{"compound": "Ba2CuBiO6", "space_group": "I4/mmm", "system": "neutral Bi vacancy, 40-atom cell", "method": "r2SCAN meta-GGA", "remark": "doubtful: the moment doesn't fit the electron count, so bands are partly filled on this k-mesh", "total magnetic moment per cell [μB]": 2.56, "largest local magnetic moment (spin contribution) [μB]": 0.366}
{"compound": "Mg2Sc3GaO8", "space_group": "Cm", "system": "N substituting for O (site 5 of 8), 1 in 16", "method": "DFT (PBEsol)", "total magnetic moment per cell [μB]": 1, "largest local magnetic moment (spin contribution) [μB]": 0.620}
{"compound": "Mn3B2O6", "space_group": "Pnnm", "system": "substitutional Se on the O site (Se_O) (site 1 of 2), sublattice concentration 1/24", "method": "DFT (PBEsol)", "remark": "not the ground state", "total magnetic moment per cell [μB]": 60, "largest local magnetic moment (spin contribution) [μB]": 4.324}
{"compound": "U2O2Te", "space_group": "I4/mmm", "system": "neutral missing U atom (v_U), 25-atom simulation cell", "method": "HSE12s", "total magnetic moment per cell [μB]": 24, "largest local magnetic moment (spin contribution) [μB]": 2.028}
{"compound": "MoSSe", "system": "substitutional P on the S site (P_S) in a sheet, sublattice concentration 1/12", "method": "r²SCAN+D3(BJ)-ATM", "total magnetic moment per cell [μB]": 1, "largest local magnetic moment (spin contribution) [μB]": 0.256}
{"compound": "FeSi-type RuSi", "space_group": "P213", "system": "Ir substituting for Ru, 25% Ir", "method": "HSE06 hybrid DFT", "remark": "doubtful", "total magnetic moment per cell [μB]": 1, "largest local magnetic moment (spin contribution) [μB]": 0.313}
{"compound": "Ag2CrGaO4", "space_group": "C2/m", "system": "neutral missing O atom (v_O) (next to 1 Ag and 3 Ga), 32-atom simulation cell", "method": "GAM", "total magnetic moment per cell [μB]": 0.001, "largest local magnetic moment (spin contribution) [μB]": 2.924}
{"compound": "trititanium aluminide", "space_group": "P63/mmc", "system": "substitutional Ag on the Ti site (Ag_Ti), sublattice concentration 1/18", "method": "r2SCAN meta-GGA", "remark": "doubtful", "total magnetic moment per cell [μB]": 0.006, "largest local magnetic moment (spin contribution) [μB]": 0.003}
{"compound": "In5GaSe3S3", "space_group": "P3m1", "system": "substitutional Si on the Ga site (Si_Ga), sublattice concentration 1/4", "method": "DFT-LDA", "remark": "doubtful", "total magnetic moment per cell [μB]": 0.237, "largest local magnetic moment (spin contribution) [μB]": 0.062}
{"compound": "JBW zeolite silica", "system": "neutral missing Si atom (v_Si) (site 2 of 2), 36-atom simulation cell", "method": "r2SCAN meta-GGA", "total magnetic moment per cell [μB]": 4, "largest local magnetic moment (spin contribution) [μB]": 0.779}
{"compound": "Zr3AgZn2", "space_group": "P4/mmm", "system": "substitutional vanadium on the Zr site (13-fold site), sublattice concentration 1/12", "method": "DFT (PBEsol)", "remark": "doubtful", "total magnetic moment per cell [μB]": 1.137}
{"compound": "CaGe2O5", "space_group": "Pbam", "system": "In substituting for Ge (6-fold site), 1 in 8", "method": "r²SCAN+D3(BJ)", "total magnetic moment per cell [μB]": 1, "largest local magnetic moment (spin contribution) [μB]": 0.240}
{"compound": "Cd2Hg2SeTe3", "space_group": "Amm2", "system": "neutral antisite Te on the Cd sublattice (Te_Cd) (next to 2 Se and 2 Te), 32-atom simulation cell", "method": "HLE17", "total magnetic moment per cell [μB]": 2.001, "largest local magnetic moment (spin contribution) [μB]": 0.698}
{"compound": "cubic hafnium pyrovanadate", "space_group": "Pa-3", "system": "substitutional Cd on the vanadium site (Cd_V), sublattice concentration 1/8", "method": "DFT (PBEsol)", "total magnetic moment per cell [μB]": 3, "largest local magnetic moment (spin contribution) [μB]": 0.597}
{"compound": "H3OBr", "space_group": "R3m", "system": "N substituting for O, 1 in 9", "method": "PBEsol+D3(BJ)", "total magnetic moment per cell [μB]": 0.999}
{"compound": "Cs2Mn3Se4", "space_group": "Ibam", "system": "neutral Se vacancy, 36-atom cell", "method": "DFT (PBEsol)", "remark": "not the ground state; doubtful: it relaxed to a cell whose proportions differ from the given one's by over 8%", "total magnetic moment per cell [μB]": 58, "largest local magnetic moment (spin contribution) [μB]": 4.296}
{"compound": "FeSb2Se4", "space_group": "P-1", "system": "As substituting for Se (site 2 of 4), 1 in 16", "method": "HSE06 hybrid DFT", "remark": "not the ground state", "total magnetic moment per cell [μB]": 11.02, "largest local magnetic moment (spin contribution) [μB]": 3.460}
{"compound": "HgZn7S4Te4", "space_group": "P3m1", "system": "substitutional P on the Te site (P_Te) (site 4 of 4), sublattice concentration 1/12", "method": "HSE06 hybrid DFT", "remark": "doubtful", "total magnetic moment per cell [μB]": 0.000, "largest local magnetic moment (spin contribution) [μB]": 0.127}
{"compound": "InGaAl4As6", "space_group": "P3m1", "system": "neutral missing As atom (v_As) (site 3 of 6), 48-atom simulation cell", "method": "mBEEF", "remark": "doubtful: the moment doesn't fit the electron count, so bands are partly filled on this k-mesh", "total magnetic moment per cell [μB]": 0.778, "largest local magnetic moment (spin contribution) [μB]": 0.053}
{"compound": "PbZrO3", "space_group": "Imma", "system": "Au substituting for Pb, 1 in 8", "method": "AM05", "remark": "doubtful: the moment doesn't fit the electron count, so bands are partly filled on this k-mesh", "total magnetic moment per cell [μB]": 0.764, "largest local magnetic moment (spin contribution) [μB]": 0.202}
{"compound": "MnNiSTe", "space_group": "R3m", "system": "neutral missing Te atom (v_Te), 28-atom simulation cell", "method": "HSE06 hybrid DFT", "remark": "doubtful", "total magnetic moment per cell [μB]": 21.09, "largest local magnetic moment (spin contribution) [μB]": 4.341}
{"compound": "wolframite-type magnesium molybdate", "system": "substitutional P on the O site (P_O) (next to 1 Mg and 2 Mo), 12.5% P-doped", "method": "rSCAN", "total magnetic moment per cell [μB]": 1, "largest local magnetic moment (spin contribution) [μB]": 0.759}
{"compound": "ordered ZnSe0.8Te0.2", "space_group": "Cm", "system": "substitutional Fe on the Zn site (Fe_Zn) (next to 3 Se and 1 Te), sublattice concentration 1/15", "method": "DFT-LDA", "total magnetic moment per cell [μB]": 4, "largest local magnetic moment (spin contribution) [μB]": 3.062}
{"compound": "RbVP2S7", "space_group": "C2", "system": "neutral V interstitial, 33-atom cell", "method": "TM", "total magnetic moment per cell [μB]": 5, "largest local magnetic moment (spin contribution) [μB]": 1.751}
{"compound": "Pt3SnSeS7", "space_group": "P1", "system": "substitutional N on the S site (N_S) (site 2 of 7), sublattice concentration 1/28", "method": "rVV10", "total magnetic moment per cell [μB]": 1, "largest local magnetic moment (spin contribution) [μB]": 0.607}
{"compound": "AlN", "space_group": "F-43m", "system": "Li substituting for Al, 1 in 27", "method": "TASK", "total magnetic moment per cell [μB]": 1.998, "largest local magnetic moment (spin contribution) [μB]": 0.295}
{"compound": "In3TiGa5Sb9", "space_group": "Cc", "system": "far pair", "method": "r2SCAN meta-GGA", "total magnetic moment per cell [μB]": 2, "largest local magnetic moment (spin contribution) [μB]": 0.941, "E_int of the pair (< 0 for attraction) [eV]": 0.010}
{"compound": "ramsdellite TiO2", "space_group": "Pnma", "system": "Y substituting for Ti, 1 in 8", "method": "optPBE-vdW", "total magnetic moment per cell [μB]": 0.996, "largest local magnetic moment (spin contribution) [μB]": 0.586}
{"compound": "zinc orthotitanate", "space_group": "Fd-3m", "system": "neutral antisite Ti on the Zn sublattice (Ti_Zn), 28-atom simulation cell", "method": "DFT (PBEsol)", "total magnetic moment per cell [μB]": 2, "largest local magnetic moment (spin contribution) [μB]": 0.859}
{"compound": "YLuTa2O8", "space_group": "C2", "system": "substitutional Ir on the Ta site (Ir_Ta) (site 1 of 2), sublattice concentration 1/4", "method": "mBJ", "total magnetic moment per cell [μB]": 2, "largest local magnetic moment (spin contribution) [μB]": 1.201}
{"compound": "Ga6NP5", "space_group": "P3m1", "system": "neutral P vacancy (site 5 of 5), 48-atom cell", "method": "HSE06 hybrid DFT", "remark": "doubtful", "total magnetic moment per cell [μB]": 1}
{"compound": "2H β-CuCNS", "system": "substitutional Ta on the Cu site (Ta_Cu), sublattice concentration 1/8", "method": "r2SCAN meta-GGA", "total magnetic moment per cell [μB]": 2}